DFT results

TiMnSb (P4/nmm), (001) surface, 12.1 Å film
functional: r²SCAN+rVV10
remark: doubtful: it includes the strain energy of another functional's geometry
E_surf: 0.83 J/m^2

SrRu2BGe2 (P4/mmm, #123), neutral Sr vacancy (V_Sr), vs. pure elements, 24 atoms/cell
functional: DFT-PBEsol
E_form: 2.56 eV

Zn3S2Te (P3m1, #156), I atom occupying a S lattice site (I_S) (site 1 of 2), I doping level: 5.56%
functional: DFT-HSE06
theoretical widest band gap in the vicinity of the Fermi level: 1.166 eV
theoretical HOMO-LUMO gap: 0.000 eV

Ba2Mg3Si4 (P-1, #2)
functional: DFT-HSE06
electronic density of states near the Fermi level (within about 0.4 eV): 0.210 states/eV per atom

Cs2NaNbOF5 (I4mm, #107), vanadium atom occupying a Nb lattice site, 1 out of 4
functional: DFT-PBEsol
electronic density of states near the Fermi level (within about 0.4 eV): 0.167 states/eV per atom
maximum site-projected spin moment: 0.965 Bohr magnetons

CuAlTe2 (Pm, #6), 2D slab, 2 monolayers
functional: r²SCAN+D3(BJ)
cleaving energy: 0.34 J/m^2

MgPd2Ag (P4/mmm), neutral Ag-on-Mg antisite, 32-atom cell
functional: DFT-PBEsol
electronic density of states near the Fermi level (within about 0.4 eV): 0.401 states/eV per atom

SrPdIn4 (P21/m), Y substituting for Sr, 1 in 4
functional: DFT-r2SCAN
substitution energy E_sub: -0.02 eV

Np4SO3 (Pm-3m, #221)
functional: TASK
remark: doubtful
electronic density of states near the Fermi level (within about 0.4 eV): 0.966 states/eV per atom
spin polarization P close to the Fermi level: 68.40 %

Co5BSi2 (I4/mcm, #140)
functional: DFT-PBEsol
theoretical E_gap: 0.00 eV

ordered Ga0.6Al0.4P0.4Sb0.6 (Cm, #8), (010)-oriented surface, t_film = 8.3 Å
functional: PBEsol+D3(BJ)
remark: doubtful: it includes the strain energy of another functional's geometry
E_surf: 0.93 J/m^2

Pb2OF2 (P42/nmc, #137), (100)-oriented surface, t_film = 16.3 Å
functional: r²SCAN+rVV10
theoretical minimum direct band gap: 3.604 eV

L10 CoNi, (110)-oriented surface, t_film = 5.1 Å
functional: WC
electron work function: 4.67 eV

Ba2Ti5O9 (P4/mmm, #123), neutral Ba vacancy (V_Ba), vs. pure elements, 32 atoms/cell
functional: DFT-HSE06
remark: doubtful: it includes the strain energy of another functional's geometry
E_form: 3.96 eV

Al8C3N4 (R-3m, #166), Cl atom occupying a N lattice site (Cl_N) (site 2 of 2), 1 out of 12
functional: HSE12s
electronic density of states near the Fermi level (within about 0.4 eV): 0.081 states/eV per atom

Nb2CuCS2 (P3m1, #156), neutral antisite Cu on the S sublattice (Cu_S) (6-fold site), vs. pure elements, 24 atoms/cell
functional: DFT-HSE06
remark: doubtful: it includes the strain energy of another functional's geometry
E_form: 3.03 eV

Ag5Cu4 (Fmmm, #69), (010)-oriented surface, t_film = 8.1 Å
functional: DFT-r2SCAN
theoretical E_gap: 0.00 eV

VW4CN4 (P3m1), neutral W vacancy (site 4 of 4), 40-atom cell, from the pure elements
functional: DFT-r2SCAN
E_form: -1.27 eV

MoRh2Co (I4/mmm, #139), (100)-oriented surface, t_film = 3.8 Å
functional: DFT-r2SCAN
E_surf: 2.75 J/m^2

Ta4W5 (P-3m1, #164), (10-10)-oriented surface, t_film = 3.9 Å
functional: DFT-HSE06
electron work function: 4.24 eV

K2HgGeSe4 (I-42m, #121)
functional: PET-OMat-S+D3(BJ) (machine-learned potential)
Hill-averaged shear modulus GH: 12.58 GPa
Hill Young's modulus EH: 32.22 GPa
elastic stiffness constant C11: 40.77 GPa
elastic stiffness constant C12: 15.10 GPa
elastic stiffness constant C13: 10.83 GPa
elastic stiffness constant C33: 69.40 GPa

Mo2S3Te (P2/m), neutral S interstitial, 24-atom cell
functional: HSEsol
remark: doubtful: the cell, or its vacuum, may be too small for this result
theoretical widest band gap in the vicinity of the Fermi level: 0.367 eV
theoretical HOMO-LUMO gap: 0.367 eV

PdSeI2 (P-1), (010) surface, 19.0 Å film
functional: MGGAC
CBM depth below vacuum: 5.85 eV

Y2Fe3Al (R-3m, #166), neutral O at an interstitial site (O_i), 24-atom supercell
functional: DFT-HSE06
electronic density of states near the Fermi level (within about 0.4 eV): 0.502 states/eV per atom
spin polarization P close to the Fermi level: -18.92 %
total spin magnetic moment of the cell: 28.18 Bohr magnetons
maximum site-projected spin moment: 3.038 Bohr magnetons